Simulation summary

At the HSE06-D3(BJ)//r2SCAN+rVV10 level, the reaction O-Ta(NMe2)4* + H2 → O-TaH(NMe2)3* + HNMe2 (co-reactant's ligand exchange; following O-H* + Ta(NMe2)5 → O-Ta(NMe2)4* + HNMe2; the grafted Ta is bonded to one O of the surface) on OH-terminated α-cristobalite SiO$_{2}$(101) with 4.9 OH nm⁻² as single silanols (A$_{cell}$ = 1.63 nm²) shows a calculated gap of the thin slab with its surface states (before the step) of 4.72 eV, a highest occupied level of the slab (before the step, relative to vacuum) of -5.68 eV, a lowest unoccupied level of the slab (before the step, relative to vacuum) of -0.96 eV, a calculated gap of the thin slab with its surface states (at the transition state) of 3.94 eV, a calculated gap of the thin slab with its surface states (after the step, with any gaseous product gone) of 4.59 eV and a highest occupied level of the slab (after the step, with any gaseous product gone, relative to vacuum) of -5.83 eV.